Computed values

orthorhombic Hg3ZnS4 in Pmn2_1, orthorhombic by r2SCAN+rVV10 → theoretical density 6.93 g/cm³, formation energy ΔE_cp relative to the most competing phases 37 meV per atom, cohesive energy 2.41 eV atom⁻¹
Hf3ZrN4 in P63/mmc by DFT (r2SCAN) → computed E_gap 0.00 eV
orthorhombic AcCd2 in Imma, orthorhombic by r2SCAN with the coupling to phonons → γ (r2SCAN) 10.95 mJ/(mol K²)
monoclinic Tl3InTeSe3 in Cm, monoclinic by hybrid DFT (HSE06) → computed smallest direct gap 1.04 eV
MgCd5Si6P12 in Pc by HSEsol → computed E_g (with SOC) 2.29 eV, theoretical density 3.75 g/cm³, formation energy ΔE_cp relative to the most competing phases 2 meV per atom
RhPdBe2 in Fm-3m, wavelength: 633, thickness: 10 by DFT-PBEsol → spectrally averaged (400–700 nm) volume-normalised absorption of a small nanosphere in water 16.3 μm² per μm³, spectrally averaged (700–1350 nm) volume-normalised absorption of a small nanosphere in water 6.6 μm² per μm³, imaginary part of the interband dielectric function averaged over 800–2500 nm 14.3
rhombohedral Ca4In2Te5 in R-3m, rhombohedral by DFT (r2SCAN) → E_form -1.46 eV atom⁻¹
cubic SrBiTi2O6 in Fm-3m, cubic by DFT (r2SCAN) → computed E_gap 0.00 eV